Simulation summary

- In2GaP2Sb (I-4m2), (100) surface, 8.4 Å film: PET-MAD-S 1.6+D3(BJ) (machine-learned potential) surface energy γ 0.68 J m⁻²
- Ta2VMoC2 (P3m1), neutral V-on-Mo antisite, 24-atom cell: PBEsol density of electronic states g(E) within roughly 0.4 eV on either side of the Fermi level 0.428 states/eV per atom
- Pd2Al (Pnma), (100) surface, 5.4 Å film: HSE06 (remark: doubtful: it includes the strain energy of another functional's geometry) surface energy γ 1.70 J m⁻²
- Rh$_2$SrSiAs (I4mm, #107), neutral H interstitial, 25-atom cell, from the pure elements: r²SCAN ΔE$_f$ 0.54 eV